First-principles data

HfSnSe4 in Cmmm | HSE06 hybrid DFT | density of states N(E) averaged over approximately E_F ± 0.2 eV: 0.077 states/eV per atom
NbW2Mo2C5 in P3m1 | r2SCAN meta-GGA | density of states N(E) averaged over approximately E_F ± 0.2 eV: 0.269 states/eV per atom